compound & space group & case & functional & remark & result \\
\hline
Y4Ti3O12 & P-1 & n-type carriers & r2SCAN+SOC & The electrons are so heavy that they may hop rather than move in bands, which the calculation assumes & Seebeck coefficient at 300 K (doping 1e+18 per cm³) -722 μV/K; Seebeck coefficient at 300 K (doping 1e+19 per cm³) -523 μV/K; Seebeck coefficient at 300 K (doping 1e+20 per cm³) -324 μV/K; Seebeck coefficient at 300 K (doping 1e+21 per cm³) -114 μV/K \\
SrAlSi5O2N7 & P1 & - & r2SCAN & - & highest polar longitudinal frequency 1193 cm-1 \\